crystal & symmetry & theory & gravimetric heat capacity at constant volume (298 K) [J g⁻¹ K⁻¹] \\
\hline
Y3Si6N11 & P4bm & r2SCAN meta-GGA & 0.518 \\
CaHf(AsO₄)₂ & I4̄m2 & r2SCAN meta-GGA & 0.436 \\
Li₂O (lithium oxide) & P4₂/mnm & r2SCAN meta-GGA & 1.75 \\
MgCdZn2Te4 & I-42m & r²SCAN+rVV10 & 0.246 \\
ZnSnGe2O6 & C2/c & r2SCAN meta-GGA & 0.447 \\
Ba₂YAg₅Se₆ (barium yttrium silver selenide) & C2/m & r²SCAN+rVV10 & 0.247 \\
BaLa₂O₄ (barium lanthanum oxide) & Cmcm & r2SCAN meta-GGA & 0.325 \\
La₃GaOS₅ & Pnma & r2SCAN meta-GGA & 0.344 \\